DFT results

When Cu2NCl (C2, monoclinic) is calculated with r²SCAN+D3(BJ), the density of states within about 0.2 eV of the Fermi level is 0.394 states/eV per atom and the mean Fermi velocity is 3.781 10⁵ m/s.
We ran vdW-DF2 on Co2SiGe (P4/mmm, tetragonal) (under uniaxial strain of +2% in the [110] direction) and found that its density of states within about 0.2 eV of the Fermi level is 0.716 states/eV per atom, its mean Fermi velocity is 3.205 10⁵ m/s, its spin polarisation near the Fermi level is -47.08 % and its largest spin moment on one atom is 0.612 μB.
We ran DFT (PBE) on VFe2Al (Fm-3m) (-4.5% uniaxial strain along [001]) (remark: doubtful) and found that its density of states within about 0.2 eV of the Fermi level is 0.123 states/eV per atom.
When titanium(III) nitride ((110) in-plane biaxial strain of +1.5%, no out-of-plane cell relaxation) is calculated with RPBE, the density of states within about 0.2 eV of the Fermi level is 0.445 states/eV per atom and the mean Fermi velocity is 6.754 10⁵ m/s.
When TaWC2 (R-3m, rhombohedral) (+1.6% strain along [1-100], no Poisson relaxation) is calculated with DFT (PBE), the density of states within about 0.2 eV of the Fermi level is 0.377 states/eV per atom, the mean Fermi velocity is 7.326 10⁵ m/s, the energy relative to the unstrained cell is 5.175 meV/atom and the uniaxial stress, positive in tension is 9.251 GPa.
When Ba2HfZrP4 (P4mm, tetragonal) (biaxial ε_∥ = +1%, (001) plane) is calculated with DFT (PBEsol) (remark: doubtful), the density of states within about 0.2 eV of the Fermi level is 0.070 states/eV per atom.
When a sheet of NbMoS3Se is calculated with AM05, the density of states within about 0.2 eV of the Fermi level is 0.570 states/eV per atom.
We ran DFT (PBEsol) on IrCuNiAl3 (P4mm, tetragonal) and found that its density of states within about 0.2 eV of the Fermi level is 0.233 states/eV per atom, its Drude plasma energy (mean over directions) is 4.463 eV, its Drude plasma energy (in the basal plane) is 4.980 eV, its resistivity times mean free path, ρλ (mean over directions) is 18.65 10⁻¹⁶ Ω m², its resistivity times mean free path, ρλ (in the basal plane) is 15.08 10⁻¹⁶ Ω m² and its resistivity times mean free path, ρλ (along c) is 35.40 10⁻¹⁶ Ω m².
We ran DFT (PBE) on WMoCuAl5 (P4/mmm, tetragonal) (biaxial ε_∥ = +3%, (110) plane) (remark: doubtful) and found that its density of states within about 0.2 eV of the Fermi level is 0.140 states/eV per atom.
When TaSi3C2Ge2 (Pm, monoclinic) (P = 20 GPa) is calculated with DFT (r2SCAN), the density of states within about 0.2 eV of the Fermi level is 0.222 states/eV per atom.
When InSbO2S2 (Cmmm, orthorhombic) is calculated with SCAN (remark: doubtful), the density of states within about 0.2 eV of the Fermi level is 0.023 states/eV per atom.
When Pb2TiTaO6 (P4/mmm, tetragonal) (lattice fixed to that of Pb2HfTaO6) is calculated with DFT (PBEsol), the density of states within about 0.2 eV of the Fermi level is 0.322 states/eV per atom, the spin polarisation near the Fermi level is 26.34 % and the largest spin moment on one atom is 0.446 μB.
When LaIrSi3 (I4mm, tetragonal) ((001) in-plane biaxial strain of -3%, no out-of-plane cell relaxation) is calculated with DFT (LDA), the density of states within about 0.2 eV of the Fermi level is 0.307 states/eV per atom, the energy relative to the unstrained cell is 33.16 meV/atom and the mean in-plane stress, positive in tension is -10.67 GPa.
When LuBiO3 (I4/mcm, tetragonal) is calculated with WC, the density of states within about 0.2 eV of the Fermi level is 0.151 states/eV per atom.
When an isolated sheet of TiSnS4 is calculated with DFT (PBEsol), the density of states within about 0.2 eV of the Fermi level is 0.140 states/eV per atom.
We ran DFT (PBE) on Ti2HfMoSi4 (Pmm2, orthorhombic) (P = 6 GPa) (remark: doubtful) and found that its density of states within about 0.2 eV of the Fermi level is 0.594 states/eV per atom.